Crystal & Symmetry & System & Method & Remark & Result \\
\hline
In$_2$O$_3$ in the amorphous phase & - & In atom (bonded to 6 O at 2.11 to 2.31 Å), defect-free, melt-quenched sample 4 & r²SCAN & such values missed their lab check, which had only other elements; a learned potential made the glass & nuclear quadrupole interaction constant C_Q(¹¹⁵In) 143 MHz; η$_Q$ 0.83 \\
nickel monoaluminide & Pm-3m & free-standing (100) slab, 1.29 nm thick,, 9 atomic layers thick, Al-terminated top and bottom, top side covered with 6.1 ordered F adatoms per nm², current in the [010] direction at 300 K & PBEsol on rescaled r2SCAN geometries & not checked against measurements & ballistic conductance per unit width G/W 15.6 G₀/nm; Sharvin conductance per unit area 0.941 ×10¹⁵ S/m²; ballistic conductance per unit area normalised by its bulk value 0.946; fraction of bulk conductivity at the same constant scattering time 0.853; ballistic conductance normalized to the clean-film value in the same crystallographic direction 0.983 \\
CaMgPb & Pnma & r²SCAN meta-GGA geometry, axes labelled c, a, b from longest to shortest & r2SCAN with spin–orbit coupling & its Fermi surface is small, so slight doping could change this greatly & ρ₀λ product along a (constant mean free path approximation) 212 ×10⁻¹⁶ Ω m²; (ρ₀λ)_b, constant mean free path 151 ×10⁻¹⁶ Ω m²; resistivity–mean free path product for transport along c, constant-λ approximation 125 ×10⁻¹⁶ Ω m²; resistivity × mean free path (constant MFP, based on direction-averaged conductivity) 155 ×10⁻¹⁶ Ω m² \\
aqueous [ZrCl3(H2O)4]⁺ & - & pentagonal bipyramidal, singlet & ωB97M-V/SMD//B3LYP-D4 with 12 explicit outer waters & - & total charge on the outer waters from IAO population analysis 0.64 e \\
yttrium-doped tetragonal HfO$_2$ (P42/nmc), 6.25% of cation sites, with O vacancies on 1.56% (compensating) plus 3.12% (uncompensated) of O sites & - & 0 GPa, Hf$_{30}$Y$_2$O$_{61}$ quasirandom supercell, single configuration & r2SCAN+rVV10 & not checked against measurements; the cell is held, and may deform if free & average high-frequency dielectric constant ε$_∞$ 5.02 \\
a-SiO$_2$ surface at a coverage of 4.1 Si-CH$_3$ nm⁻² & - & etch step (*O)3Si(CH3) + H2O(g) → (*O)3Si(OH) + CH4(g) (H2O replacing CH3), initial coordination shell of the reacting Si: 3 O at 1.61, 1.64 and 1.66 Å plus 1 C at 1.84 Å, scissile bond 1.84 Å, supercell area 1.45 nm² & transition-state theory on HSE06-D3(BJ)//r2SCAN+rVV10 with a CCSD(T) cluster correction & r2SCAN+rVV10 missed its lab check on barriers; may include the release of crowding strain; one patch of a glass that a learned potential made; one site of one small amorphous model & base-10 logarithm of the reaction rate in s⁻¹ per unoccupied site, starting from the gaseous reactant at 1 Torr and 25 °C -32.2; base-10 logarithm of the reaction rate in s⁻¹ per unoccupied site, starting from the gaseous reactant at 1 Torr and 250 °C -17.5; base-10 logarithm of the reaction rate in s⁻¹ per unoccupied site, starting from the gaseous reactant at 1 Torr and 600 °C -9.6; log10(k/s⁻¹) for barrier crossing from the adsorbed state at 25 °C -28.1; log10(k/s⁻¹) for barrier crossing from the adsorbed state at 250 °C -11.3; log10(k/s⁻¹) for barrier crossing from the adsorbed state at 600 °C -2.4 \\
slab of Pca2_1 Hf$_{0.5}$Zr$_{0.5}$O$_2$(001) in contact on both sides with the Si face of short-circuited CoSi$_2$(001) electrodes & - & monodomain ordered-alloy film 16 cation layers thick, fluorite-type CoSi$_2$ strained into registry with it, atomically sharp interfaces, cubic fluorite taken as zero polarization & r2SCAN+rVV10 & the same calculation in HSE06 missed its lab check; the electrode is strained by up to 5.1% & Φ$_n$ (P pointing away from the interface) 1.54 eV; electron Schottky barrier height with polarization pointing toward the interface 1.51 eV; p-type SBH (polarization away from the interface) 3.04 eV; φ$_{Bp}$ at the interface where P points from the film into the electrode 3.08 eV \\
amorphous Ga-Zn-O with Ga:Zn = 1:1 & - & O atom (of those within 4 Å) whose 1s level changes most at an O vacancy holding one H (charge +1) & HSE06 ΔSCF on r2SCAN geometries & not checked against measurements; a learned potential made the glass; some sites include a lasting rearrangement of the glass & 1σ scatter in ΔE$_B$(O 1s) over 6 sites 0.26 eV \\
β-silicon nitride & - & tantalum-for-silicon substitution, total magnetic moment 0 μB for q = -1 and 1 μB for q = -2 & HSE & the spin is unsure; such energies were too low in their lab check & vertical optical transition energy for electron ionization at q = -2 1.46 eV; vertical emission energy for radiative hole capture at charge state -2 4.30 eV \\
N$_2$H$_4$ adsorbed on ethylbenzene-precovered Mo(110) (1.1 PhEt/nm²) & - & 1.75 nm² cell, PhEt: ethylbenzene & rev-vdW-DF2 & this method missed its lab check on clean surfaces & E$_{ads}$ (negative if bound) -1.55 eV \\
Si-site Cu at the coincidence heterointerface of CoSi$_2$(111) (Si termination) with Si$_3$N$_4$(0001) (β phase) & - & 1 solute per 0.49 nm², 4:1 surface unit cell match, twist angle 0°, Si$_3$N$_4$ strain -1.2% and -1.2% & GGA-PBEsol & not checked against measurements; an idealized interface, with no sites tried inside the Si3N4 & solute binding energy at the most stable site relative to a substitutional site in bulk CoSi$_2$, negative if bound -0.41 eV \\
gas-phase dissociation CF3OCF=CF2⁺ → CF2CFO⁺ + CF3 & - & parent molecule: perfluoro(methyl vinyl ether) & ωB97M-V//ωB97X-D3(BJ) & not checked against measurements & ΔE of dissociation at 0 K 2.52 eV \\
diamond cubic silicon & Fd-3m & titanium interstitial defect, q = +1, 3 unpaired spins, without phonon-carrier scattering & HSE06 (partly with r2SCAN force constants) + T-matrix and Boltzmann transport & the same calculation in r2SCAN missed its lab check on dopants that give free carriers; leaves out scattering by the defect's spin or reorientation & κ$_{lat}$(300 K) at a defect concentration of 1×10¹⁷ cm⁻³ 174 W/(m·K); phonon thermal conductivity at 300 K and a defect density of 1 × 10¹⁸ cm⁻³ 172 W/(m·K); phonon contribution to the thermal conductivity at 300 K with 1 × 10¹⁹ defects per cm³ 158 W/(m·K); lattice thermal conductivity at 300 K for a defect concentration of 1 × 10²⁰ cm⁻³ 102 W/(m·K); κ$_{lat}$(300 K) at a defect concentration of 1×10²¹ cm⁻³ 42.0 W/(m·K) \\
TiO$_2$ glass & - & one Ar atom, at one supercell's bottleneck, ringed by 5 Ti and 5 O atoms and centred 1.62 Å from the nearest atom of the empty host, with a closest Ar–O contact of 2.44 Å & r2SCAN+rVV10 & a learned potential made the glass; bonds of the glass change & length of the activated jump 5.0 angstrom; max. net displacement of a matrix atom in the diffusion jump 0.4 angstrom; single-hop migration barrier from the shallower site (coarser settings) 1.71 eV; single-hop migration barrier from the deeper site (coarser settings) 3.10 eV \\
B4 zinc oxide & - & silicon-for-zinc substitution next to a sodium-for-zinc substitution, charge +1, atom: Na with 4 O at 2.16 to 2.26 Å, part of the defect & PBEsol ΔSCF on r2SCAN geometries & such values missed their lab check, which had only other elements & Na 1s XPS chemical shift vs. Na on the Zn site (q = -1) 1.02 eV \\
an isolated pair of neutral Tc and Hg atoms & - & lowest electronic state found, relative to the separate atoms & scalar-relativistic MP2 & not checked against measurements & interaction energy at a separation of 2.6 Å 0.140 eV \\
HfO$_2$ in the polar orthorhombic Pca2_1 phase & - & (111) film, +2% biaxial strain, homogeneous switching via the tetragonal phase & GGA-PBEsol & not checked against measurements; the tetragonal structure is no minimum here, so the path may pass by others & ferroelectric switching energy barrier 63.7 meV per formula unit; spontaneous polarisation along c, taken as half the switched charge 49.2 μC cm⁻² \\
neutral Mg atom interacting with a neutral Ga atom in vacuum & - & lowest state identified, spin-unrestricted SCF & scalar-relativistic r2SCAN & - & expectation value of S² at a separation of 0.2 Å 0.75; expectation value of S² at a separation of 0.25 Å 0.76; expectation value of S² at a separation of 0.3 Å 0.76; expectation value of S² at a separation of 0.35 Å 0.75; expectation value of S² at a separation of 0.4 Å 0.75; expectation value of S² at a separation of 0.45 Å 0.76 \\
c-boron nitride & - & silicon-for-boron substitution, most stable geometry for each charge state & DD-r2SCAN & not checked against measurements & defect relaxation volume in charge state +1 at E$_F$ = E$_{VBM}$ 6.7 Å3; relaxation volume for q = +1, E$_F$ at the CBM 7.3 Å3; linear strain dependence of the formation energy under in-plane biaxial tension on (001), defect charge +1, Fermi level pinned at the valence band edge -270 meV/%; strain coefficient of the formation energy for uniaxial stress along [110], tension positive, charge state q = +1, E$_F$ = VBM -136 meV/% \\
an isolated pair of neutral Al and V atoms & - & lowest electronic state found, positive if the V end is positive & scalar-relativistic r2SCAN & - & electric dipole moment μ(r = 0.15 Å) -2.82 D; electric dipole moment μ(r = 0.2 Å) 0.83 D; electric dipole moment μ(r = 0.25 Å) 1.27 D; electric dipole moment μ(r = 0.3 Å) 1.25 D; electric dipole moment μ(r = 0.35 Å) 5.06 D; electric dipole moment μ(r = 0.4 Å) 5.10 D \\
indium gallium zinc oxide & R3m & phosphorus-for-indium substitution, ordered cell, q = +2, no phonon-electron scattering, n$_{def}$ = 1e20 cm⁻³, isotropic average & PBEsol (partly with r2SCAN force constants) + T-matrix and Boltzmann transport & the same calculation in r2SCAN missed its lab check on dopants that give free carriers; the real, disordered material conducts heat much less well & phonon thermal conductivity at 300 K with the defect's mass mismatch but unchanged force constants 21.7 W/(m·K) \\
wurtzite gallium nitride & - & nitrogen–gallium divacancy, total magnetic moment 1 μB for q = +1 and 0 μB for q = 0 & r²SCAN & such values missed their lab check & energy released on relaxing charge state +1 from the equilibrium geometry of charge state 0 to its own 0.34 eV; S (q = +1, from the q = 0 geometry) 7.8; effective harmonic phonon energy of the q = +1 potential energy curve in the +1/0 configuration coordinate diagram 32 meV; energy released on relaxing charge state 0 from the equilibrium geometry of charge state +1 to its own 0.51 eV; S (q = 0, from the q = +1 geometry) 11; effective harmonic phonon energy of the q = 0 potential energy curve in the +1/0 configuration coordinate diagram 37 meV \\
second intermediate in the aqueous cleavage of the Ti-N bond of Ti(OH)3-NHTi(OH)3 (a cluster model of the oxidised surface of a nitride of Ti) by Cl⁻ & - & 3 further explicit waters, etchant at 1 mol/L, a path on which the metal first binds the new group; at this point: with the bond whole and a new group other than water on the metal & B3LYP-D4/C-PCM & - & length of the Ti–N bond to the leaving group 2.136 angstrom; new Ti–Cl bond length 2.398 angstrom; new bond–leaving group bond angle 142 ° \\
amorphous In-Ga-Zn oxide (In:Ga:Zn = 2:1:2) & - & In atom (bonded to 6 O at 2.09 to 2.40 Å), defect-free, quenched sample 3 & r²SCAN & such values missed their lab check, which had only other elements; a learned potential made the glass; the sign means little, as η is near 1 & nuclear quadrupole interaction constant C_Q(¹¹⁵In) 158 MHz; η$_Q$ 0.94 \\